Calculations on O10 Sr4 Zr3 (space group I4/mmm) (+2% uniaxial strain parallel to [110]) with DD-r2SCANH yield a calculated Eg of 5.60 eV.
Calculations on Cu1 Mo1 Se4 (space group P-1) (P-1 configuration, 67% heteroatomic pairs) with GGA-PBEsol (remark: doubtful: a label or description may not fit the structure that was computed) yield a V/N of 19.2 Å3/atom.
Calculations on ordered GaCl0.5Br2.5 (space group Pm) with HSE06+D3 yield a density ρ of 3.201 g/cm^3, an average distance from each atom to its closest neighbor of 2.218 angstrom, an a-axis length of 6.943 angstrom, a lattice parameter b of 7.099 angstrom, a cell length c of 6.957 angstrom and a conventional-cell β of 119.6 °.
With GGA-PBEsol, we obtain for Ga1 Li1 Pt1 Zr1 (space group F-43m) a lowest ω_opt(Γ) (< 0 if imaginary) of 157.1 1/cm, a mean high-frequency relative permittivity of 17.61, a photon energy at which the absorption coefficient reaches 10 μm⁻¹ of 1.903 eV, a reflectivity at 589 nm of 56.37 %, a refractive index n (λ = 589 nm) of 6.710 and a refractive index n (λ = 193 nm) of 1.288.
With LDA, we obtain for Co1 Pt4 (space group I4/mmm) (without spin polarization) a DOS within ~0.4 eV of EF of 1.724 states/eV per atom.
With LDA, we obtain for Ca4MgIn3 (space group R-3m) a DOS within ~0.2 eV of EF of 0.483 states/eV per atom.
Calculations on Ca8 Ir1 (space group Fm-3m) with GGA-PBEsol yield a V/N of 37.3 Å3/atom.
Calculations on Y2Ni2Ga3 (space group C2/m) with r²SCAN yield a heat of formation of -0.64 eV/atom.